{"compound": "a rearranged form of hydroxylated tetragonal SrTiO3(001), SrO-ended, with OH that bridge two Sr and lattice OH, after replacing 0.8 OH per nm² by F", "system": "1.21 nm² cell", "method": "r2SCAN+rVV10", "broken back-bond count per simulation cell": 0}